{"compound": "a-InGaZnO₄ at a low density of 5.53 g/cm³", "system": "Zn atom (with a share of the trapped electrons; neighbours O at 1.94, 2.04 and 2.42 Å; nearest metal Ga at 2.49 Å; 1.68 Å from the defect) at an O vacancy (charge 0; the missing O was bonded to 1 Ga and 2 Zn; nearest metals Zn at 1.7 Å, Ga at 1.9 Å, Zn at 2.5 Å, Zn at 3.3 Å and Ga at 3.8 Å)", "method": "HSE06 on r²SCAN geometries", "remark": "such values missed their lab check; a learned potential made the glass; it may ionize in a larger cell", "⁶⁷Zn NQCC (C_Q) [MHz]": 43.4, "asymmetry ηQ of the quadrupole coupling tensor": 0.36}
{"compound": "α-cristobalite SiO2(101) with 4.9 single silanols per nm²", "system": "C atom (in C6H18HfN3; bonded to 3 H and C; one of 2 alike) of the adsorbed product of the step O-Hf(NEtMe)3* + NH3 → O-Hf(NH2)(NEtMe)2* + HNEtMe (earlier: Hf(NEtMe)4 binds at O-H and loses NEtMe as HNEtMe), coverage 0.61 per nm²", "method": "r²SCAN ΔSCF on r²SCAN+rVV10 geometries", "remark": "its lab check passed, but had no case like this; the product may have lower forms", "C 1s core-level binding energy (CLBE, from the surface's pre-adsorption vacuum level, aligned to one measured peak) [eV]": 289.76}